compound & system & method & remark & result \\
\hline
gaseous Ti(NMe2)2 & name: bis(dimethylamido)titanium & ωB97M-V//ωB97X-D3(BJ) & - & ground-state spin multiplicity (2S + 1) 3 \\
gaseous Co(mmp)2 & mmp: 1-methoxy-2-methyl-2-propoxo & ωB97M-V//PBE0-D3(BJ) & a ground state's spin is unsure & ground-state multiplicity 4 \\
gaseous Si(O)Me⁻ & anion of: methyloxosilicon & ωB97M-V//ωB97X-D3(BJ) & - & ground-state spin multiplicity (2S + 1) 1 \\
gaseous NbI3⁻ & anion of: niobium triiodide & ωB97M-V//ωB97X-D3(BJ) & - & ground-state spin multiplicity (2S + 1) 4 \\
gaseous TaH⁺ & cation of: tantalum monohydride & ωB97M-V//ωB97X-D3(BJ) & - & ground-state spin multiplicity (2S + 1) 4 \\
gaseous C(OH) & name: hydroxocarbon & ωB97M-V//ωB97X-D3(BJ) & - & ground-state spin multiplicity (2S + 1) 2 \\
gaseous RuOI & name: iodooxoruthenium & ωB97M-V//ωB97X-D3(BJ) & a ground state's spin is unsure & ground-state spin multiplicity (2S + 1) 4 \\
gaseous OsI4⁺ & cation of: osmium tetraiodide & ωB97M-V//ωB97X-D3(BJ) & the ion may have a lower form & ground-state spin multiplicity (2S + 1) 2 \\
gaseous NbFCl3⁺ & cation of: trichlorofluoroniobium & ωB97M-V//ωB97X-D3(BJ) & - & ground-state spin multiplicity (2S + 1) 1 \\
gaseous WO(NMe2)⁺ & cation of: (dimethylamido)oxotungsten & ωB97M-V//ωB97X-D3(BJ) & a ground state's spin is unsure; spin-contaminated & ground-state spin multiplicity (2S + 1) 1 \\
gaseous ReO2(OMe) & name: methoxodioxorhenium & ωB97M-V//ωB97X-D3(BJ) & - & ground-state spin multiplicity (2S + 1) 1 \\
gaseous NiCl2(NHMe2) & name: dichloro(dimethylamine)nickel & ωB97M-V//ωB97X-D3(BJ) & - & ground-state spin multiplicity (2S + 1) 3 \\
gaseous MnO3⁻ & anion of: manganese trioxide & ωB97M-V//ωB97X-D3(BJ) & - & ground-state spin multiplicity (2S + 1) 1 \\
gaseous CuEt & - & ωB97M-V//PBE0-D3(BJ) & - & ground-state multiplicity 1 \\
gaseous RuMeF2⁻ & anion of: difluoro(methyl)ruthenium & ωB97M-V//ωB97X-D3(BJ) & - & ground-state spin multiplicity (2S + 1) 3 \\
gaseous CoF(OH)⁻ & anion of: fluoro(hydroxo)cobalt & ωB97M-V//ωB97X-D3(BJ) & - & ground-state spin multiplicity (2S + 1) 3 \\
gaseous MoCp2F⁺ & cation of: bis(cyclopentadienyl)fluoromolybdenum & ωB97M-V//ωB97X-D3(BJ) & - & ground-state spin multiplicity (2S + 1) 1 \\
gaseous Ti(OtBu)3⁺ & cation of: tris(tert-butoxo)titanium & ωB97M-V//ωB97X-D3(BJ) & - & ground-state spin multiplicity (2S + 1) 1 \\
gaseous As(SH)⁺ & cation of: (sulfanyl)arsenic & ωB97M-V//ωB97X-D3(BJ) & - & ground-state spin multiplicity (2S + 1) 2 \\
gaseous HfCl(OH) & name: chloro(hydroxo)hafnium & ωB97M-V//ωB97X-D3(BJ) & the spin-orbit correction may lower a closed shell slightly too much & ground-state spin multiplicity (2S + 1) 1 \\
gaseous Ir(NO) & name: nitrosyliridium & ωB97M-V//ωB97X-D3(BJ) & - & ground-state spin multiplicity (2S + 1) 1 \\
gaseous RuH2F⁺ & rearranged, cation of: fluorodihydridoruthenium & ωB97M-V//ωB97X-D3(BJ) & - & ground-state spin multiplicity (2S + 1) 5 \\
gaseous BaMe⁻ & anion of: methylbarium & ωB97M-V//ωB97X-D3(BJ) & - & ground-state spin multiplicity (2S + 1) 1 \\
gaseous CoH(CO)4 & - & ωB97M-V//PBE0-D3(BJ) & - & ground-state multiplicity 1 \\
gaseous RuH(PF3)4⁻ & anion of: hydridotetrakis(trifluorophosphine)ruthenium & ωB97M-V//ωB97X-D3(BJ) & - & ground-state spin multiplicity (2S + 1) 1 \\
gaseous WBr3⁺ & cation of: tungsten tribromide & ωB97M-V//ωB97X-D3(BJ) & a ground state's spin is unsure & ground-state spin multiplicity (2S + 1) 3 \\
gaseous Ti(NH2)⁻ & anion of: amidotitanium & ωB97M-V//ωB97X-D3(BJ) & - & ground-state spin multiplicity (2S + 1) 3 \\
gaseous IrOF3 & name: trifluorooxoiridium & ωB97M-V//ωB97X-D3(BJ) & - & ground-state spin multiplicity (2S + 1) 1 \\
gaseous SiOI⁺ & cation of: iodooxosilicon & ωB97M-V//ωB97X-D3(BJ) & - & ground-state spin multiplicity (2S + 1) 1 \\
gaseous AlF(OH)⁻ & anion of: fluoro(hydroxo)aluminium & ωB97M-V//ωB97X-D3(BJ) & - & ground-state spin multiplicity (2S + 1) 1 \\
gaseous SiBr3 & - & ωB97M-V//ωB97X-D3(BJ) & - & spin multiplicity of the ground state 2 \\
gaseous Fe(PF3)5 & - & ωB97M-V//PBE0-D3(BJ) & - & ground-state multiplicity 1 \\